{"formula": "strontium indium aluminum silicide Sr3InAlSi2", "sg": "Imm2, no. 44", "case": "(010) surface plane, 11.9 Å thick film", "xc": "HSE12s", "remark": "doubtful: it includes the strain energy of another functional's geometry", "surface energy [J m⁻²]": 0.8}
{"formula": "TaMoS2Te2", "case": "W(Ta) in a sheet, substitution level 1/6", "xc": "HSE", "remark": "doubtful", "WF [eV]": 4.9}
{"formula": "wurtzite-stannite copper zinc tin sulfide", "case": "I(S) (site 3 of 3), substitution level 1/16", "xc": "SOGGA", "remark": "doubtful", "net spin magnetization integrated over the cell [μB]": 0.002, "maximum spin magnetic moment on a single atom [μB]": 0.000}
{"formula": "titanium ruthenium aluminum nitride Ti4RuAlN2", "sg": "P-6m2, no. 187", "case": "Ir(Ru), substitution level 1/4", "xc": "r²SCAN", "ΔE_sub [eV]": -0.8}
{"formula": "intermetallic EuZnCuGa2", "sg": "I2_12_12_1, no. 24", "xc": "PET-OMat-S (machine-learned potential)", "transverse wave speed cT in a polycrystalline solid [km/s]": 1.961, "Debye temperature from elastic constants [K]": 243.8}
{"formula": "theta-Al2O3", "sg": "C2/m", "case": "Re substituting for Al (4-fold site), 12.5% Re", "xc": "GGA-PBEsol", "net spin magnetization integrated over the cell [μB]": 2}
{"formula": "Ti2CSb", "sg": "R-3m", "case": "neutral Ti vacancy, 28-atom cell", "xc": "GGA-PBEsol", "N(E) within ~0.4 eV of EF [states/eV per atom]": 0.686}
{"formula": "wolframite-type nickel(II) molybdate", "case": "Ga(Ni), substitution level 1/4", "xc": "GGA-PBEsol", "remark": "not the ground state", "ΔE_sub [eV]": -2.5}